Computed values

[PET-MAD-S 1.6 (machine-learned potential)] Cd2RaP2 (No. 139), (101) surface, d_slab = 12.2 Å: surface energy = 0.69 J/m2
[r2SCAN] LiCN (No. 62), (110) surface, d_slab = 10.1 Å: surface energy = 0.25 J/m2
[r2SCAN] In2AlNAs2 (P3m1), (11-20) surface, 3.9 Å film: surface energy = 0.45 J/m2
[r²SCAN+SOC] TaRh2 (I41/amd), (001) surface, 6.0 Å film (remark: doubtful: it includes the strain energy of another functional's geometry): surface energy = 2.86 J/m2
[r2SCAN] Hf2GeN (No. 194), (11-20) surface, d_slab = 8.0 Å: surface energy = 1.71 J/m2
[LDA] TlSe-type InGaTe2 (I4/mcm), (100) surface, 8.3 Å film (remark: doubtful: it includes the strain energy of another functional's geometry): surface energy = 0.26 J/m2
[PBEsol] Cu2Ni2Ru (No. 166), (10-11) surface, d_slab = 6.6 Å: surface energy = 2.46 J/m2
[r2SCAN] USiSe (I4/mmm), (100) surface, 7.7 Å film (remark: doubtful: it includes the strain energy of another functional's geometry): surface energy = 1.12 J/m2
[PET-OMAD-S (machine-learned potential)] Zr4AuGaN2 (P-6m2), (11-20) surface, 6.5 Å film: surface energy = 1.78 J/m2
[rMS-RPBEl] TaIrRh (P63/mmc), (10-10) surface, 15.2 Å film (remark: doubtful: it includes the strain energy of another functional's geometry): surface energy = 2.48 J/m2
[PET-OMat-S (machine-learned potential)] RuBe2 (No. 194), (10-10) surface, d_slab = 11.2 Å: surface energy = 2.84 J/m2
[r2SCAN] Al4Ni (No. 139), (110) surface, d_slab = 5.9 Å: surface energy = 1.44 J/m2
[HSE06] Ni3Al (Pmmn), (001) surface, 4.3 Å film (remark: doubtful: it includes the strain energy of another functional's geometry): surface energy = 2.06 J/m2
[vdW-DF3-opt2] Cu4Ru2La3 (No. 12), (010) surface, d_slab = 4.2 Å (remark: doubtful: it includes the strain energy of another functional's geometry): surface energy = 1.25 J/m2
[HISS+SOC] NbLuO4 (No. 12), (001) surface, d_slab = 13.5 Å (remark: doubtful: it includes the strain energy of another functional's geometry): surface energy = 1.12 J/m2
[PBEsol] BaCuGa2 (Cmcm), (001) surface, 3.5 Å film: surface energy = 1.03 J/m2